{"formula": "Lu2PSe", "sg": "P4/mmm, no. 123", "xc": "G₀W₀@r²SCAN", "G0W0 electron lifetime at 2 eV [fs]": 8.5, "electron inelastic mean free path λ at 2 eV in the G0W0 approximation [nm]": 6.3, "electron inelastic mean free path λ at 5 eV in the G0W0 approximation [nm]": 1.1, "G0W0 hole lifetime at 2 eV [fs]": 16.9, "inelastic mean free path (IMFP) of 2 eV holes from G₀W₀ [nm]": 9.6}